{"formula": "lithium indium double tungstate", "sg": "No. 15", "case": "under +3% shear between [100] and [010]", "xc": "PBEsol", "average nearest-neighbor distance ⟨dNN⟩ [angstrom]": 1.886, "shortest W–neighbor distance in the first coordination shell [angstrom]": 1.791, "longest W bond length in the first coordination shell [angstrom]": 2.203}
{"formula": "Ge4SSe3", "sg": "No. 6", "case": "uniaxially strained by +1% along [001], zero transverse strain", "xc": "rev-vdW-DF2", "average nearest-neighbor distance ⟨dNN⟩ [angstrom]": 2.545, "shortest Se–neighbor distance in the first coordination shell [angstrom]": 2.587, "longest Se bond length in the first coordination shell [angstrom]": 2.603}
{"formula": "Ga4TeSe2S", "sg": "P3m1", "case": "-4.5% biaxial strain in the (0001) plane, other dimensions held", "xc": "PBE+D3(BJ)", "average nearest-neighbor distance ⟨dNN⟩ [angstrom]": 2.435, "shortest Te–neighbor distance in the first coordination shell [angstrom]": 2.573, "longest Te bond length in the first coordination shell [angstrom]": 2.573}
{"formula": "γ-titanium monoaluminide", "sg": "No. 123", "case": "+2.4% equibiaxial strain in (100), other strain components zero", "xc": "PBEsol", "average nearest-neighbor distance ⟨dNN⟩ [angstrom]": 2.793, "shortest Ti–neighbor distance in the first coordination shell [angstrom]": 2.793, "longest Ti bond length in the first coordination shell [angstrom]": 2.877}
{"formula": "HfZrNb2Se8", "case": "freestanding sheet, fixed HfZrTi2Se8 cell", "xc": "PBEsol", "average nearest-neighbor distance ⟨dNN⟩ [angstrom]": 2.609, "height difference Δz between the highest and lowest atoms [angstrom]": 3.299, "mean distance between the niobium site and the 6 closest atoms [angstrom]": 2.608}
{"formula": "HfZr3O8", "sg": "C222", "case": "+3% biaxial strain in the (100) plane, other dimensions held", "xc": "LDA", "average nearest-neighbor distance ⟨dNN⟩ [angstrom]": 2.086, "shortest Zr–neighbor distance in the first coordination shell [angstrom]": 2.092, "longest Zr bond length in the first coordination shell [angstrom]": 2.173}
{"formula": "GeMoCSn", "sg": "No. 160", "case": "fixed GeVCSn cell", "xc": "rev-vdW-DF2", "average nearest-neighbor distance ⟨dNN⟩ [angstrom]": 2.225, "mean distance between the molybdenum site and the 3 closest atoms [angstrom]": 2.027}
{"formula": "SrHgPBr", "sg": "No. 25", "case": "uniaxially strained by +2% along [001], zero transverse strain", "xc": "PBE", "average nearest-neighbor distance ⟨dNN⟩ [angstrom]": 2.809, "shortest Sr–neighbor distance in the first coordination shell [angstrom]": 3.074, "longest Sr bond length in the first coordination shell [angstrom]": 3.267}
{"formula": "Ti7Cu3Al4", "sg": "No. 99", "case": "-3% equibiaxial strain in (001), other strain components zero", "xc": "PBE", "average nearest-neighbor distance ⟨dNN⟩ [angstrom]": 2.701, "shortest Al–neighbor distance in the first coordination shell [angstrom]": 2.732, "longest Al bond length in the first coordination shell [angstrom]": 2.817}
{"formula": "moly disulfide", "case": "freestanding sheet, biaxial in-plane strain ε = +1.5%", "xc": "LDA", "average nearest-neighbor distance ⟨dNN⟩ [angstrom]": 2.386, "height difference Δz between the highest and lowest atoms [angstrom]": 3.071, "shortest Mo–neighbor distance in the first coordination shell [angstrom]": 2.386, "longest Mo bond length in the first coordination shell [angstrom]": 2.386}
{"formula": "In4Ga3AlN8", "sg": "No. 156", "case": "-1.5% equibiaxial strain in (11-20), other strain components zero", "xc": "r2SCAN", "average nearest-neighbor distance ⟨dNN⟩ [angstrom]": 1.991, "shortest Ga–neighbor distance in the first coordination shell [angstrom]": 1.911, "longest Ga bond length in the first coordination shell [angstrom]": 2.010}
{"formula": "HfZrTiSe6", "case": "freestanding sheet, biaxial in-plane strain ε = +2.4%", "xc": "PBE", "average nearest-neighbor distance ⟨dNN⟩ [angstrom]": 2.645, "height difference Δz between the highest and lowest atoms [angstrom]": 3.139, "shortest Hf–neighbor distance in the first coordination shell [angstrom]": 2.679, "longest Hf bond length in the first coordination shell [angstrom]": 2.717}